Compound; Case; Functional; Remark; Shortest bond from adsorbate O to surface Cu [Å]
As(OEt)3 adsorbed on bare Cu(111); associative (non-dissociative) adsorption at 0.67 nm⁻²; vdW-DF2; at best metastable, as a reacted form is lower in r2SCAN+rVV10; 2.32